Calculations on the reaction Ir(cyclo[CCH2CH2CHCHCH2CH2CH])(EtCp)* → Ir(EtCp)* + cyclo[CCH2CH2CHCHCH2CH2CH]* on Ir(211) with harmonic transition-state theory on rev-vdW-DF2 (remark: this method missed its lab check on barriers; the barrier may be far too high, as the path may not begin at the reactant's lowest pose; only an estimate, as no saddle converged) yield a log10 of the forward rate constant in s⁻¹ (200 °C) of -8.7, a log10 of the forward rate constant in s⁻¹ (300 °C) of -4.4, a log10 of the forward rate constant in s⁻¹ (400 °C) of -1.5 and a log10 of the backward rate constant in s⁻¹ (300 °C, per site at unit coverages) of -8.6.
With harmonic transition-state theory on r²SCAN+rVV10//rev-vdW-DF2, we obtain for the MoO2Br2* + Al* → MoO2Br* + AlBr* step on the (110) surface of Mo (remark: the same calculation in rev-vdW-DF2 missed its lab check on barriers; close to its periodic image, so may depend on the cell's size) a log10 of the forward rate constant in s⁻¹ (200 °C, per site at unit coverages) of 1.7, a log10 of the forward rate constant in s⁻¹ (300 °C, per site at unit coverages) of 3.6, a log10 of the forward rate constant in s⁻¹ (400 °C, per site at unit coverages) of 5.0 and a log10 of the backward rate constant in s⁻¹ (300 °C, per site at unit coverages) of 5.8.
Calculations on the reaction HCOOH* → HCO* + OH* on Ru(10-11) with harmonic transition-state theory on RPBE//rev-vdW-DF2 yield a log10 of the forward rate constant in s⁻¹ (200 °C) of 12.6, a log10 of the forward rate constant in s⁻¹ (300 °C) of 12.8, a log10 of the forward rate constant in s⁻¹ (400 °C) of 12.9, a log10 of the backward rate constant in s⁻¹ (300 °C, per site at unit coverages) of 2.9 and a log10 of the reaction probability per collision from the gas (300 °C) of -5.4.
Calculations on the Rh(CH2CHCH2)2* + O* → Rh(CH2CHCH2)(CH2CHCH)* + OH* step on the (111) surface of Rh with harmonic transition-state theory on r²SCAN+rVV10//rev-vdW-DF2 (remark: the same calculation in rev-vdW-DF2 missed its lab check on barriers; the slab's lower magnetic state isn't used) yield a log10 of the forward rate constant in s⁻¹ (200 °C, per site at unit coverages) of -2.3, a log10 of the forward rate constant in s⁻¹ (300 °C, per site at unit coverages) of 0.4, a log10 of the forward rate constant in s⁻¹ (400 °C, per site at unit coverages) of 2.3 and a log10 of the backward rate constant in s⁻¹ (300 °C, per site at unit coverages) of -2.6.
Calculations on CH3CH* → CH3* + CH* over the Si-terminated (011) facet of IrSi (b < a < c) with harmonic transition-state theory on optB88-vdW//rev-vdW-DF2 (remark: the same calculation in rev-vdW-DF2 missed its lab check on barriers) yield a log10 of the forward rate constant in s⁻¹ (200 °C) of -5.6, a log10 of the forward rate constant in s⁻¹ (300 °C) of -2.2, a log10 of the forward rate constant in s⁻¹ (400 °C) of 0.2 and a log10 of the backward rate constant in s⁻¹ (300 °C, per site at unit coverages) of -0.6.
With harmonic transition-state theory on rev-vdW-DF2, we obtain for CH2C* → CHC* + H* on Co(0001) (remark: this method missed its lab check on barriers) a log10 of the forward rate constant in s⁻¹ (200 °C) of 7.3, a log10 of the forward rate constant in s⁻¹ (300 °C) of 8.3, a log10 of the forward rate constant in s⁻¹ (400 °C) of 9.0 and a log10 of the backward rate constant in s⁻¹ (300 °C, per site at unit coverages) of 5.7.